First-principles data

the reaction CH3C(CH2)CH2* → tmm* + H* on Al/Ru-terminated RuAl(110), tmm: trimethylenemethane | rev-vdW-DF2 (remark: not checked against measurements) | surface reaction energy ΔE, each adsorbate in its own cell -0.12 eV
reaction Al(hfac)(CH3)* → Al(hfac)* + CH3* on Al/Cu-terminated θ-CuAl2(101), hfac: hexafluoroacetylacetonate | optB88-vdW//rev-vdW-DF2 (remark: this method puts whole depositions too far uphill) | surface reaction energy ΔE, each adsorbate in its own cell 0.70 eV
splitting of chemisorbed AlCl2 into adsorbed AlCl and a chlorine adatom on Al-terminated Ni2Al3(10-11) | optB88-vdW//rev-vdW-DF2 (remark: this method puts whole depositions too far uphill) | surface reaction energy ΔE, each adsorbate in its own cell -0.46 eV
Ir(CH2CHCH2)3* → Ir(CH2CHCH2)2(CH2CHCH)* + H* on Ir(100) | optB88-vdW//rev-vdW-DF2 (remark: this method puts whole depositions too far uphill) | surface reaction energy ΔE, each adsorbate in its own cell -3.63 eV